Simulation summary

Compound, Symmetry, System, Functional, Remark, Result, observed
Cs2PdC2, #164, -, DFT (PBEsol), -, directionally averaged hole effective mass (harmonic mean) 0.588 m_0, -
GaAl5N6, P31m, -, SevenNet-l3i5 (machine-learned potential), -, elastic modulus C44 103.0 GPa; isotropic Poisson ratio (VRH) 0.257; empirically estimated Vickers hardness 16.80 GPa; v_L (polycrystal) 9.592 km/s; v_t (polycrystal) 5.485 km/s; Debye temperature from elastic wave velocities 820.8 K, -
ZnO, -, -1.5% biaxial strain in the (11-20) plane, PBE+D3(BJ), -, calculated E_g^dir 0.728 eV, "unstrained ZnO (adamantine, P63mc): band gap 3.3 eV (300 K)"
InMnO3, P63/mmc, -, DFT (PBEsol), doubtful: it includes the strain energy of another functional's geometry, enthalpy of formation -1.61 eV/atom, -
ZrTa2, I4/mmm, -1.5% uniaxial strain along [001], DFT (PBEsol), -, a-axis lattice constant 3.367 angstrom; unit-cell edge length c 10.10 angstrom; theoretical density 13.14 g/cm^3; average nearest-neighbor distance ⟨d_NN⟩ 2.842 angstrom; shortest Ta–X distance (X in the first shell) 2.764 angstrom; longest Ta bond length in the first coordination shell 3.367 angstrom, -
HfZrH4, #227, -, DFT (r2SCAN), -, enthalpy of formation -0.58 eV/atom, -
CoRu, #166, -, DFT (PBE), not the ground state, magnetic moment per atom 0.47 μB per atom, -
27R-SiC, -, +4.5% uniaxial strain along [0001], MACE-MPA-0 (machine-learned potential), -, E(ε) − E(0) 32.63 meV atom⁻¹; axial stress under uniaxial loading (tensile positive) 21.23 GPa, -
In2GaAlO6, #8, +4.5% shear strain between [100] and [010], DFT (PBEsol), -, calculated energy gap 1.40 eV, -
Ba2ZrTiO6, #38, -3% biaxial strain in the (001) plane, rigid-ion Morse (force field), doubtful, E(ε) − E(0) 28.19 meV atom⁻¹; average of the two in-plane principal stresses (tension taken as positive) -11.35 GPa, -
AuCu2, #227, -, EAM (force field), -, average volume per atom 13.6 Å³ per atom, -
Cu4TiS4, #121, -, DFT (PBEsol), -, enthalpy of formation -0.65 eV/atom, -
CdFeO2, #123, on the lattice of MgCdO2, DFT (PBEsol), -, incompressibility 164 GPa, -
PbZrO3, #99, +3.6% biaxial strain in the (100) plane, rVV10, -, electron effective mass m* 0.35 m_0, -
1T-TiSe2, P-3m1, -3.6% biaxial strain in the (0001) plane, PBE+D3(BJ), without LO-TO splitting, highest phonon wavenumber at q = 0 (without LO–TO splitting) 329 cm-1, -
NbZrO4, P-4m2, -2.4% biaxial strain in the (001) plane, DFT (PBE), -, mean density of states in a window of roughly ±0.2 eV centred on E_F 0.664 states/eV per atom; E(ε) − E(0) 22.43 meV atom⁻¹; average of the two in-plane principal stresses (tension taken as positive) -13.71 GPa, -